Calculated properties

trigonal Y₂IrPd₃In₂ [#156]
functional: r2SCAN
absorption of a small sphere in water (400 to 700 nm): 23 μm²/μm³
absorption of a small sphere in water (700 to 1350 nm): 6.2 μm²/μm³